At the LAK on r2SCAN geometries level, an O atom (bonded to 4 In; 3.81 Å from the defect) at interstitial H (charge -1; as H on metal; nearest metals Zn at 1.6 Å, Zn at 1.9 Å, In at 2.9 Å, Zn at 3.0 Å and Zn at 3.0 Å) in amorphous In-Zn oxide (In:Zn = 1:3) (remark: such values missed their lab check; a learned potential made the glass; usually not the lowest form at this charge) shows a quadrupole coupling C_Q of ¹⁷O of -1.72 MHz.
According to HSE06 on r2SCAN geometries, an O atom (bonded to 1 In, 1 Ga and 2 Zn; 3.76 Å from the defect) at interstitial H (charge +1; as a hydroxyl; nearest metals Zn at 2.3 Å, Zn at 2.3 Å, In at 2.6 Å, In at 2.9 Å and In at 3.0 Å) in amorphous In-Ga-Zn oxide (In:Ga:Zn = 3:1:2) (remark: such values missed their lab check; a learned potential made the glass) has a quadrupole coupling C_Q of ¹⁷O of 3.96 MHz.
At the HSE06 on r2SCAN geometries level, an O atom (bonded to 1 In, 1 Ga and 2 Zn; 2.67 Å from the defect) at interstitial H (charge -1; as H on metal; nearest metals In at 1.8 Å, Zn at 1.9 Å, Zn at 2.1 Å, Zn at 2.3 Å and In at 3.2 Å) in amorphous InGaZnO4 (cooled at 3 K/ps) (remark: such values missed their lab check; a learned potential made the glass; usually not the lowest form at this charge; includes a lasting rearrangement of the glass) shows a quadrupole coupling C_Q of ¹⁷O of 1.79 MHz.
At the LAK on r2SCAN geometries level, an O atom (bonded to 3 In; 2.57 Å from the defect) at an O vacancy holding two H (charge +2; as one H on metal and a hydroxyl; the missing O was bonded to 4 In; nearest metals In at 1.9 Å, In at 2.2 Å, In at 2.3 Å, In at 2.3 Å and Zn at 3.5 Å) in indium zinc oxide (amorphous, 1 In per 1 Zn) (remark: such values missed their lab check; a learned potential made the glass) shows a quadrupole coupling C_Q of ¹⁷O of -3.09 MHz.
At the r2SCAN level, an O atom (bonded to 1 In, 1 Ga and 1 Zn at 1.83 to 2.20 Å) in amorphous In-Ga-Zn oxide (In:Ga:Zn = 1:3:2) (defect-free, quenched sample 4) (remark: such values missed their lab check; a learned potential made the glass) shows a quadrupole coupling C_Q of ¹⁷O of 4.08 MHz and a field-gradient asymmetry η of 0.12.
According to HSE06 on r2SCAN geometries, an O atom (bonded to 3 Ga at 1.86 to 1.96 Å) in a-Ga2O3 (pristine structure from quench run 2) (remark: such values missed their lab check; a learned potential made the glass) has a quadrupole coupling C_Q of ¹⁷O of 5.29 MHz.
According to r2SCAN, an O atom (bonded to 3 In and 1 Zn; 2.70 Å from the defect) at an O vacancy holding one H (charge -1; as H on metal; the missing O was bonded to 2 In and 1 Zn; nearest metals In at 1.7 Å, In at 2.1 Å, Zn at 2.1 Å, In at 3.4 Å and In at 3.5 Å) in amorphous In-Ga-Zn oxide (In:Ga:Zn = 4:2:3) (remark: such values missed their lab check; a learned potential made the glass; metals trap two of the electrons, and in HSE06 such forms are almost never as stable as charge +1) has a quadrupole coupling C_Q of ¹⁷O of 1.75 MHz and a field-gradient asymmetry η of 0.68.
At the LAK on r2SCAN geometries level, an O atom (bonded to 3 In and 1 Ga; 1.64 Å from the defect) at an O vacancy (charge +2; the missing O was bonded to 4 In and 1 Ga; nearest metals Ga at 2.2 Å, In at 2.2 Å, In at 2.4 Å, In at 2.5 Å and In at 2.6 Å) in indium gallium oxide (amorphous, 3 In per 1 Ga) (remark: such values missed their lab check; a learned potential made the glass; includes a lasting rearrangement of the glass) shows a quadrupole coupling C_Q of ¹⁷O of 2.21 MHz.